Computed values

Q: What does HSE06-D3(BJ)//r²SCAN+rVV10 give for the reaction GeH3CH3(g) → GeH2CH3* + H* (dissociative adsorption) at the two atoms of one dimer (bare Ge and bare Ge) on Ge(001)-(2×1):H surface, apart from the reacting sites (2.56 nm² simulation cell) (remark: r2SCAN+rVV10 missed its lab check on barriers)?
A: The activation barrier (from the adsorbed state) is 0.66 eV, the transition-state energy (relative to the separated reactants) is 0.01 eV, the reverse barrier is 2.00 eV and the overall barrier (largest rise from any state to a later one) is 0.66 eV.

Q: What does transition-state theory on r²SCAN+rVV10 give for the reaction Hf-O + H2 → Hf-H + H-O of one molecule with one Hf-O bond in non-crystalline HfAl₂O₅ (one Hf–O bond (2.09 Å, chosen for a low saddle-point energy), Hf under attack 6-fold coordinated by O, leaving O shared by 2 Al and 1 Hf at 99° and 111° to the bond) (remark: not checked against measurements; a learned potential made the glass; other bonds change too; the search is unsure in glasses with a metal; rough, as the saddle's unstable mode wasn't resolved; the attacked bond doesn't fully break; no tunnelling or back reaction)?
A: The log10 of the rate per bond in s⁻¹ (in equilibrium with the gas at 1 bar, 400 °C) is -4.9 and the log10 of the rate per bond in s⁻¹ (in equilibrium with the gas at 1 bar, 900 °C) is -0.4.

Task: estimate the r²SCAN + Landauer transport result for Ti at the Σ5 (001) twist grain boundary in fcc Ir (substituting for Ir, 1.35 solute atoms per nm²) (remark: this method missed its lab check on pure metals' clean boundaries; may not be converged).
Answer: specific resistance added to the clean boundary's 0.075 fΩ m², specific resistance 0.679 fΩ m², mean electron reflection probability 57.9 % and Landauer conductance per area 0.8531 ×10¹⁵ S/m²

Q: What does DFT-PBEsol give for rock-salt CaO with 8 Be for Ca in 16 formula units (one quasi-random cell, stress-free, space group P1, pseudocubic axes a ≤ b ≤ c, single domain at 0 K and fixed strain) (remark: the same calculation in r2SCAN+rVV10 missed its lab check; the rock-salt cell is probably only metastable; the rock-salt cell is partly reconstructed)?
A: The lowest principal static permittivity is 8.79, the middle principal static permittivity is 10.6 and the highest principal static permittivity is 12.7.

Task: estimate the DFT-r2SCAN result for Ag diffusion along the Cu Σ5(001) twist GB (fcc) (remark: this method missed its lab check).
Answer: energy of the substitutional Ag above the most stable state of Ag there 0.00 eV, energy of the pair of substitutional Ag and a vacancy on Cu sites above the most stable state of Ag there 0.46 eV and energy of the Ag interstitial or interstitialcy above the most stable state of Ag there 0.66 eV

Task: estimate the G₀W₀@r²SCAN + r²SCAN relaxation energies result for platinum at an interstitial site in zircon (ZrSiO₄) (remark: a lower state may be missing; spin-orbit coupling matters here, and is left out; less sure for a partly filled d or f shell; a charge may not be stable; the carriers may be the host's own; the host's gap may be too narrow; not converged with the cell's size; not checked against measurements).
Answer: transition level above valence band (-2/-3) 6.81 eV and transition level above valence band (-3/-4) 6.72 eV

Task: estimate the HSE06 on r²SCAN geometries result for a Ga atom (with a share of the trapped electrons; neighbours O at 1.96, 1.97 and 1.97 Å; nearest metal Zn at 2.41 Å; 2.56 Å from the defect) at interstitial H (charge -1; as a hydroxyl; nearest metals Zn at 2.4 Å, Ga at 2.5 Å, Ga at 2.6 Å, Zn at 2.7 Å and Ga at 3.0 Å) in amorphous Ga-Zn mixed oxide with a molar Ga-to-Zn ratio of 1:1 (remark: such values missed their lab check; a learned potential made the glass; metals trap two of the electrons; includes a lasting rearrangement of the glass).
Answer: quadrupole coupling C_Q of ⁷¹Ga 36.5 MHz and field-gradient asymmetry η 0.56

Q: What does rev-vdW-DF2 give for the reaction CH3CH2I* → CH3CHI* + H* on Mo(110) precovered with 2.3 acac per nm² (1.75 nm² cell, acac: acetylacetonate) (remark: the layer has a lower arrangement that the search missed)?
A: The C-H distance in the transition state (breaking bond) is 1.52 Å, the magnitude of the transition state's imaginary frequency (rigid slab) is 1221 cm-1, the net Bader charge on the adsorbate in the transition state is -0.39 e and the zero-point correction to the forward barrier is -0.16 eV.

Task: estimate the DFT-r2SCAN result for antimony-doped anatase TiO₂ (I41/amd), 6.25% Ti-site substitution, 1.8×10²¹ cm⁻³ (periodically doped with neutral impurities, r2SCAN cell parameters from before doping, excluding SOC) (remark: not checked against measurements; the Fermi level is uncertain).
Answer: Fermi level above the conduction band edge 0.432 eV

Q: What does DFT-HSE06 give for a phosphorus–vacancy defect pair (P_Si–V_Si) in 3C-SiC (space group F4̄3m, cubic) (3C polytype, charge -1, spin 1, about Cs symmetry, nucleus: Si with 4 C at 1.83 to 1.91 Å, 1.83 Å from the atom with the most spin, mean of 2 alike)?
A: The net spin on the atom (in its Voronoi cell) is 0.009 electrons, the net s spin on the atom (in its PAW sphere) is -0.003 electrons, the net p spin on the atom (in its PAW sphere) is -0.005 electrons and the net d spin on the atom (in its PAW sphere) is 0.009 electrons.

Q: What does DFT-HSE06 give for a bismuth–silicon defect pair (Bi_Si–Siᵢ) in c-Si (charge 0, spin 1/2, about Cs symmetry, nucleus: Si with 4 Si at 2.29 to 2.36 Å, 3.69 Å from the atom with the most spin, mean of 2 alike) (remark: the isotropic part lacks core polarization)?
A: The isotropic ²⁹Si hyperfine coupling a is -34.2 MHz and the axial ²⁹Si hyperfine coupling b (A∥ = a + 2b) is -1.64 MHz.

Q: What does RPBE on rescaled r²SCAN geometries give for He bound to the Si vacancy in orthorhombic RhSi (space group Pnma, orthorhombic) (He coordinated by 4 Rh) (remark: not checked against measurements)?
A: The binding energy of interstitial He to the vacancy (positive if they attract, without zero-point energy) is 2.26 eV and the binding energy of interstitial He to the vacancy (positive if they attract, with zero-point energy from r2SCAN) is 2.32 eV.